DyPt2B (space group P6222) by DFT (PBE) (remark: 4f moments left out) => net moment 0.00 μB per atom
hypochlorous acid (space group P41) by r2SCAN+D4 => net moment 0.00 μB per atom